Computed values

formula; functional; remark; result
crystalline W3TaN4 on amorphous HfO2 with 7 O/nm² between them; r2SCAN with HSE06 band edges; "a learned potential made the glass; doubtful"; φBp 3.061 eV
Fm-3m ThP(100) on F-43m ScAuSn(100); r2SCAN+rVV10 with HSE06 band edges; this method failed a lab check: a barrier's change between two metals on one substrate; "φBn 0.31 eV; φBp -0.15 eV"
RuAl(110) bonded to BaF₂(110) (fluorite structure); r2SCAN+rVV10 with HSE06 band edges; -; φBn 3.45 eV
amorphous Si₀.₉Hf₀.₁O₂ deposited on Si; r2SCAN with hybrid band edges; "a learned potential made the glass; this method failed its lab check"; "electron barrier from the semiconductor into the insulator 2.596 eV; hole barrier from the semiconductor into the insulator 5.419 eV"
Be(0001) bonded to Sc-terminated ScB₂(0001) (aluminium diboride structure); r2SCAN+rVV10; -; "work of separation W_sep 3.44 J m⁻²; work of adhesion (capped at twice the metal surface energy) 3.44 J m⁻²; angle of contact 44 deg; equilibrium interfacial distance d0 2.39 Å"
WSi2 on AlSb(110); r2SCAN; -; specific interface energy γi 1.84 J m⁻²
ZrPt₃/AlGaN₂(0001̄); r2SCAN; -; specific interface energy γi 1.72 J m⁻²
Hg₀.₃₇₅Zn₀.₀₆₂₅Cd₀.₅₆₂₅Se/GaSb heterojunction on GaSb(110); HSE06+SOC; -; "hole barrier from the first layer into the second layer -1.187 eV; calculated energy gap of the first layer 0.742 eV; calculated energy gap of the second layer 0.593 eV"
WIr/AlGaN₂(0001̄); r2SCAN; -; specific interface energy γi 2.32 J m⁻²
RbN₃(001)/CaCl₂(010); r2SCAN+rVV10; -; "work of separation W_sep 0.69 J m⁻²; shortest interatomic distance across the interface 2.41 Å; interface dipole barrier -0.54 eV"
IrAs₃(110)/ZnTe(110) heterostructure; r2SCAN+rVV10 with HSE06 band edges; -; "hole barrier from the film into the substrate 1.16 eV; electron barrier from the substrate into the film -0.15 eV"
RhSi/Si(111), with interfacial W; r2SCAN with HSE06 band edges; this method failed its lab check; "φBn 0.59 eV; φBp 0.53 eV"
F-43m Li2AgSb(110) on R-3m CuRhO2(10-14); r2SCAN+rVV10; -; shortest interatomic distance across the interface 1.85 Å
amorphous Al₀.₉Si₀.₁O₁.₅₅ deposited on GaAs; r2SCAN with hybrid band edges; "a learned potential made the glass; this method failed its lab check"; "electron barrier from the semiconductor into the insulator 2.33 eV; hole barrier from the semiconductor into the insulator 3.939 eV"
1L-Mo₀.₂₅W₀.₇₅Te₂/1L-SnS; r2SCAN+rVV10; -; "interlayer adhesion energy 19.58 meV/Å²; interlayer distance d 3.572 Å; interfacial dipole step ΔV -0.044 eV"
ferroelectric orthorhombic ZrO₂(100)/MgTi₂O₅(110); r2SCAN+rVV10; -; "work of separation W_sep 1.48 J m⁻²; shortest interatomic distance across the interface 1.90 Å; interface dipole barrier 0.87 eV"
CoSi₂(110)/RuO₂(110); r2SCAN+rVV10; -; "work of separation W_sep 2.86 J m⁻²; shortest interatomic distance across the interface 1.72 Å; work function difference (film minus the substrate) -0.39 eV"
Pnma SrCO3(101) on F-43m BeSe(100); r2SCAN+rVV10; -; "work of separation W_sep 1.12 J m⁻²; shortest interatomic distance across the interface 1.58 Å; interface dipole barrier -2.71 eV"
BaTi₀.₅Ge₀.₅O₃/La₀.₅Bi₀.₅Al₀.₅In₀.₅O₃ heterojunction on LSAT(001); a dielectric-dependent hybrid+SOC; this method failed a lab check: barrier for electrons; electron barrier from the first layer into the second layer 0.292 eV
Ag(111) bonded to TiO₂(100) (rutile structure); r2SCAN+rVV10; -; equilibrium interfacial distance d0 2.41 Å
crystalline ScTaN2 on amorphous Al2O3 with 7 O/nm² between them; r2SCAN with HSE06 band edges; "a learned potential made the glass; doubtful"; φBp 3.352 eV
Li₂ZrF₆(101̄0)/HgCdO₂(111̄) heterostructure; r2SCAN+rVV10 with HSE06 band edges; -; "hole barrier from the film into the substrate -4.56 eV; electron barrier from the substrate into the film 2.58 eV"
MoSi₂(110)/BaO₂(001); r2SCAN+rVV10; this method failed a lab check: work of separation; work of separation W_sep 1.19 J m⁻²
amorphous Nd₀.₅Zr₀.₅O₁.₅N₀.₁₇ deposited on GaN; r2SCAN with hybrid band edges; "a learned potential made the glass; this method failed a lab check: barrier for electrons; 4f levels left out"; electron barrier from the semiconductor into the insulator 1.546 eV
PdGa₅/AlGaAs₂(110); r2SCAN with HSE06 band edges; this method failed its lab check; "φBn 1.13 eV; φBp 0.61 eV"
amorphous Ta₀.₇Dy₀.₃O₂.₂ deposited on 4H-SiC; r2SCAN with hybrid band edges; "a learned potential made the glass; 4f levels left out"; hole barrier from the semiconductor into the insulator 2.306 eV
amorphous Hf₀.₉La₀.₁O₁.₆₇N₀.₁₉ deposited on GaN; r2SCAN with hybrid band edges; a learned potential made the glass; hole barrier from the semiconductor into the insulator 0.39 eV
HfB₂/3C-SiC(001); r2SCAN with HSE06 band edges; this method failed its lab check; "φBn 0.60 eV; φBp 1.63 eV"
CaP(101̄0)/BP(110); r2SCAN+rVV10; -; "work of separation W_sep 1.76 J m⁻²; shortest interatomic distance across the interface 2.05 Å; interface dipole barrier -2.72 eV"
Cu₂CdSnTe₄(001)/LaP(100); r2SCAN+rVV10; -; "work of separation W_sep 0.90 J m⁻²; shortest interatomic distance across the interface 2.24 Å; interface dipole barrier 0.66 eV"
Hg₀.₀₆₂₅Zn₀.₉₃₇₅Te/MgSe₀.₇₅Te₀.₂₅ heterojunction on ZnTe(001); HSE06+SOC; -; "electron barrier from the first layer into the second layer -0.068 eV; hole barrier from the first layer into the second layer 1.219 eV; calculated energy gap of the first layer 1.778 eV; calculated energy gap of the second layer 2.929 eV"
In₀.₅₆₂₅Ga₀.₄₃₇₅As₀.₁₂₅P₀.₈₇₅/Al₀.₅₆₂₅Ga₀.₄₃₇₅As heterojunction on GaAs(001); HSE06+SOC; -; "electron barrier from the first layer into the second layer 0.312 eV; hole barrier from the first layer into the second layer -0.030 eV; calculated energy gap of the first layer 1.674 eV; calculated energy gap of the second layer 1.956 eV"